DFT results

r²SCAN run on CaAu₃Ge₂ (C2/m, #12) finished: Au–Ge nearest-neighbor distance = 2.50 Å, Ca–Au nearest-neighbor distance = 3.08 Å
r²SCAN run on Ni₃FeS₄ (P4̄3m, #215) finished: Fe–S nearest-neighbor distance = 2.18 Å, Ni–S nearest-neighbor distance = 2.21 Å
r²SCAN run on ordered Ba₀.₅Sr₀.₃₇₅Ca₀.₁₂₅ (C2/m, #12) finished: Sr–Ca nearest-neighbor distance = 4.21 Å, closest Sr–Sr contact distance = 4.24 Å, Ba–Sr nearest-neighbor distance = 4.28 Å, closest Ba–Ba contact distance = 4.41 Å
r²SCAN+rVV10 run on La₃Sb₂Se (Fddd, #70) finished: La–Se nearest-neighbor distance = 3.15 Å, La–Sb nearest-neighbor distance = 3.19 Å
r²SCAN+U+rVV10 run on CdCo₂Br₆ (C2/m, #12) finished: Co–Br nearest-neighbor distance = 2.40 Å, Cd–Br nearest-neighbor distance = 2.70 Å
r²SCAN run on CoNi₁₅Zn₄ (P4/mmm, #123) finished: Co–Ni nearest-neighbor distance = 2.45 Å, closest Ni–Ni contact distance = 2.45 Å, Ni–Zn nearest-neighbor distance = 2.49 Å
r²SCAN run on Ni₁₂Sn₃Te (P4/mmm, #123) finished: Ni–Sn nearest-neighbor distance = 2.59 Å, closest Ni–Ni contact distance = 2.60 Å, Ni–Te nearest-neighbor distance = 2.61 Å
r²SCAN run on Fe₂NiPd₉ (P4/mmm, #123) finished: Fe–Pd nearest-neighbor distance = 2.69 Å, Ni–Pd nearest-neighbor distance = 2.72 Å, closest Pd–Pd contact distance = 2.72 Å
r²SCAN+rVV10 run on Tl₂InCl₅ (C2/c, #15) finished: In–Cl nearest-neighbor distance = 2.47 Å, Tl–Cl nearest-neighbor distance = 3.08 Å
r²SCAN run on VFeSi₂ (Immm, #71) finished: Fe–Si nearest-neighbor distance = 2.25 Å, V–Si nearest-neighbor distance = 2.54 Å
r²SCAN+rVV10 run on Na₂MgGeBr₆ (R3, #146) finished: Mg–Br nearest-neighbor distance = 2.63 Å, Ge–Br nearest-neighbor distance = 2.73 Å, Na–Br nearest-neighbor distance = 2.86 Å
r²SCAN run on type-II clathrate Na₃Si₁₇ finished: closest Si–Si contact distance = 2.36 Å, Na–Si nearest-neighbor distance = 3.19 Å